DFT results

Within r2SCAN+rVV10, Hg3CdTe4 (P-43m) is found to have a density of 7.32 g/cm³, an energy above competing phases of 4 meV/atom and a cohesive energy of 1.94 eV/atom. Within r2SCAN, Cu2CdSn3S8 (#166) is found to have a density of 4.61 g/cm³, an energy above competing phases of -6 meV/atom and a cohesive energy of 3.52 eV/atom. Fe2GeO5 (#2) was studied in r2SCAN+U, where its density equals 4.95 g/cm³ and its energy above competing phases equals 28 meV/atom. Within rev-vdW-DF2, PrNdTe (#139) is found to have a density of 7.61 g/cm³, an energy above competing phases of -16 meV/atom and a states at Fermi level of 0.82 per eV per atom. Within r2SCAN, Pd2Te (#62) is found to have a density of 9.90 g/cm³, an energy above competing phases of 30 meV/atom, a cohesive energy of 3.80 eV/atom and a states at Fermi level of 0.49 per eV per atom. Within r2SCAN, Pd5Hg2In (#139) is found to have a density of 13.00 g/cm³, an energy above competing phases of 11 meV/atom, a cohesive energy of 3.33 eV/atom and a states at Fermi level of 0.34 per eV per atom. Within r2SCAN, YAlO3 perovskite is found to have a density of 5.35 g/cm³, an energy above competing phases of -2 meV/atom and a cohesive energy of 6.89 eV/atom. In the lab, it shows a density of 5.37 g/cm³ (perovskite, single crystal). AgAuCd2 (Fm-3m) was studied in r2SCAN, where its density equals 11.75 g/cm³, its energy above competing phases equals 3 meV/atom, its cohesive energy equals 2.27 eV/atom and its states at Fermi level equals 0.24 per eV per atom. SrCu5P2 (#71) was studied in r2SCAN, where its density equals 6.48 g/cm³, its energy above competing phases equals 57 meV/atom, its cohesive energy equals 3.87 eV/atom and its states at Fermi level equals 0.29 per eV per atom. Within r2SCAN+rVV10, Ag3AuTe2 (I4132) is found to have a density of 9.25 g/cm³, an energy above competing phases of 2 meV/atom and a cohesive energy of 3.13 eV/atom. Experimentally, it has a density of 9.1 g/cm³ (petzite). La2Cu2Al (#15) was studied in r2SCAN, where its density equals 6.36 g/cm³, its energy above competing phases equals 17 meV/atom, its cohesive energy equals 4.13 eV/atom and its states at Fermi level equals 0.67 per eV per atom. Within r2SCAN, Ag2PdO2 (#71) is found to have a density of 8.63 g/cm³, an energy above competing phases of 33 meV/atom and a cohesive energy of 3.42 eV/atom. baryte (BaSO4) was studied in r2SCAN, where its density equals 4.45 g/cm³, its energy above competing phases equals -157 meV/atom and its cohesive energy equals 5.18 eV/atom. As measured, it has a density of 4.5 g/cm³ (orthorhombic, 298 K) and a cohesive energy of 2929 kJ/mol, or 5.06 eV per atom (298.15 K, enthalpy of atomisation at 298 K). Within r2SCAN, Cs2TlRuF6 (#225) is found to have a density of 5.69 g/cm³, an energy above competing phases of 17 meV/atom and a cohesive energy of 3.91 eV/atom. Within r2SCAN, chalcopyrite AgAlS2 (I-42d) is found to have a density of 3.89 g/cm³, an energy above competing phases of -79 meV/atom and a cohesive energy of 4.01 eV/atom. In experiments on it, the density is 3.94 g/cm³ (chalcopyrite). CuMg3O4 (#139) was studied in r2SCAN, where its density equals 4.48 g/cm³, its energy above competing phases equals 45 meV/atom and its cohesive energy equals 4.93 eV/atom.